Simulation summary

At the RPBE//rev-vdW-DF2 level, Al(N(CH3)2)(dmap) adsorbed on Al/Cu-terminated θ-CuAl2(101) (dmap: 1-dimethylamino-2-propoxide) (remark: the same calculation in rev-vdW-DF2 missed its lab check) shows a ΔE_form, energy zero set by solid Al and CH4, H2O, NH3 and H2 gases of 6.26 eV.

According to RPBE on rescaled rev-vdW-DF2 geometries, the As_Ti defect 0.8 Å beneath the Si/Ti-terminated (210) surface of TiSi (axes b < c < a, As relaxes off the site) (remark: the same calculation in rev-vdW-DF2 missed its lab check on pure metals) has a substitutional impurity formation energy (μ_As set by gaseous AsH3 minus 3/2 H2, μ_Ti by bulk solid Ti) of 1.94 eV and an E_seg (vs. equivalent site 5.1 Å deep, negative when this site is preferred) of -1.51 eV.

According to r2SCAN with semicore states, a Ga atom (bonded to 4 O at 1.83 to 1.88 Å) in amorphous Ga2O3 (defect-free, quenched sample 7) (remark: such values missed their lab check; a learned potential made the glass) has a gallium-71 quadrupolar coupling C_Q of 7.4 MHz.

At the r2SCAN level, N on O's site next to Ti on In's site in bixbyite In2O3 [Ia-3] (charge 0, on the In site with 6 O at 2.13 to 2.23 Å, atom: Ti with 1 N at 1.86 Å and 5 O at 2.00 to 2.32 Å, part of the defect) shows a ground-state partial charge on titanium from Bader analysis of 2.22 e.

At the LAK on r2SCAN geometries level, an O atom (bonded to 3 In and 1 Zn; 2.86 Å from the defect) at interstitial H (charge +1; as a hydroxyl; nearest metals Zn at 2.5 Å, In at 2.6 Å, In at 2.6 Å, In at 2.7 Å and In at 3.1 Å) in amorphous InZnO_x (In/Zn = 1/1) (remark: such values missed their lab check; a learned potential made the glass; includes a lasting rearrangement of the glass) shows a NQCC C_Q for ¹⁷O of -2.83 MHz.

At the rev-vdW-DF2 level, the band of the bend of NH bonded to C and Hf (mixed with the symmetric Hf-O stretch of OH bonded to two Hf; skeletal bend at OH bonded to two Hf; the lower in wavenumber of 2 such; one mode per cell) at the reacting site after the step OH* + aniline → NHPh* + H2O on hydroxylated monoclinic HfO2(-111) with terminal and bridging OH densities of 2.3 and 2.3 nm⁻² respectively (cell area 1.3 nm²) (remark: not checked against measurements; the product may have lower forms; less sure, as it couples to atoms that were held) shows an infrared band strength per cell for out-of-plane polarisation of 31 km/mol.

According to binary-encounter-Bethe (BEB) theory on G0W0 levels//ωB97X-D3(BJ), gaseous AlMe3(PMe3) (name: trimethyl(trimethylphosphine)aluminium) (remark: not checked against measurements) has a total electron ionization cross section at 70 eV of 27.2 Å², a total electron ionization cross section at 100 eV of 25.8 Å², a total electron ionization cross section at 200 eV of 19.8 Å², a total electron ionization cross section at 500 eV of 11.2 Å² and a total electron ionization cross section at 1000 eV of 6.73 Å².

According to r2SCAN+rVV10, initially clean, unterminated 4H-SiC(11-20) after adsorbing 7.5 nm⁻² of Br (1.07 nm² surface cell) (remark: this method missed its lab check on level shifts) has a vacuum level offset between the modified and unmodified surfaces (modified minus unmodified), referenced to the bulk-like region of the slab of 0.38 eV.

At the LC-ωPBE-D3(BJ)/SMD//B3LYP-D4 level, the aqueous cleavage of the Si-O bond of Si(OH)3-OB(OH)3⁻ (a cluster model of borosilicate glass) by HF with HCl (1 M pre-complexed etchant, +3 explicit H2O, associative route) (remark: this method missed its lab check) shows a relative Gibbs energy of intermediate 4 (adduct, 25 °C, separated reactants taken as zero) of -16.6 kJ/mol, a free-energy difference at 25 °C (fifth transition state, with Si–O cleavage, minus separated reactants) of -6.9 kJ/mol and a G(product complex) − G(separated reactants) at 25 °C of -41.8 kJ/mol.

At the r2SCAN level, a freestanding (111) thin film (t = 1.24 nm) of orthorhombic TiSi2 [Fddd, No. 70] (axes labelled so that a is shortest and c longest, 20-layer slab, both surfaces Si-terminated, cut plane 0.28 Å above the next Si layer, 4.4 H atoms/nm² in an ordered overlayer on the upper surface, T = 300 K, transport along [1-10]) (remark: not checked against measurements) shows a width-normalised ballistic conductance for a chemical potential shift of -0.2 eV of 6.54 G₀/nm, a width-normalised ballistic conductance for a chemical potential shift of -0.1 eV of 5.95 G₀/nm, a width-normalised ballistic conductance for a chemical potential shift of +0.1 eV of 5.05 G₀/nm and a width-normalised ballistic conductance for a chemical potential shift of +0.2 eV of 4.76 G₀/nm.

At the LAK on r2SCAN geometries level, an O atom (bonded to 3 In and 1 Ga at 1.99 to 2.26 Å) (the higher in coupling of 2 such) in amorphous In-Ga oxide (In:Ga = 1:1) (defect-free, quenched sample 6) (remark: such values missed their lab check; a learned potential made the glass) shows a NQCC C_Q for ¹⁷O of 1.33 MHz.

At the LAK on r2SCAN geometries level, AlAs (F-43m) with Se replacing 3.12% of the As atoms (6.8×10²⁰ cm⁻³) (non-SOC calculation, ordered array of neutral impurities, host at its undoped r2SCAN lattice constants) (remark: not checked against measurements) shows an impurity scattering potential for electrons (rms matrix element times cell volume) at q = 1.11 Å⁻¹ and 0.00 eV from the conduction band edge of 57 eV Å³.

At the optB86b-vdW on r2SCAN geometries level, interstitial Ag diffusion in orthorhombic Ni2Si [Pnma, No. 62] (lattice parameters b < a < c) (remark: not checked against measurements; the whole cell distorts, so it may depend on the cell's size) shows a migration barrier Em (∥ [010]) of 1.29 eV, a migration barrier within the (100) plane of 1.56 eV, a barrier to long-range 3D migration of 1.62 eV and a formation energy of the highest transition state for Ag migration, referenced to bulk Ag of 5.73 eV.

At the rev-vdW-DF2 level, loss of CO from adsorbed RuCl2(CO)3, giving RuCl2(CO)2* and CO*, on Al-terminated RuAl(100) already carrying 5.6 CH3 per nm² (surface cell area 1.07 nm²) (remark: this method missed its lab check on clean surfaces' barriers; the layer rearranges into a higher form than its reference, and a lower one may exist) shows an ETS − EIS, with the adsorbed reactant as initial state of 1.04 eV.

According to HSE06-D3(BJ)//r2SCAN+rVV10, the etch step *Ga + *SbH2 + HF(g) → *Ga-F + SbH3(g) (HF turning SbH2 into SbH3; once the site has reacted with 2 HF) on clean (110) surface of GaSb (1.58 nm² surface cell) (remark: not checked against measurements; a higher saddle may lie on the way; the reference surface relaxed to a lower form) has an activation energy from the adsorbed state of 1.06 eV, an apparent activation barrier relative to the separated reactants of 0.58 eV and a reverse barrier from the adsorbed products of 0.13 eV.

According to LAK on r2SCAN+rVV10 geometries, Fe-substituted 2H-MoS2 (P63/mmc, 4.17% of Mo replaced, N_Fe = 7.7×10²⁰ cm⁻³) (bulk van der Waals crystal, ordered neutral dopants, lattice fixed at undoped-host r2SCAN+rVV10 values, mm2 (C2v) site, without spin-orbit coupling) (remark: not checked against measurements; another form is close in energy, and other methods may prefer it) has an ε̄_d(min) − EV of the Fe d level in the conduction band, minority spin of 1.67 eV, a minority-spin Fe d conduction-band level bottom above the VBM of 1.55 eV, an upper edge of the minority-spin Fe d resonance in the conduction band relative to the VBM of 1.81 eV, an occupancy f of the Fe-d level in the CB (minority spin) of 0.0 % and a Fe character of the minority-spin Fe d resonance in the conduction band of 53 %.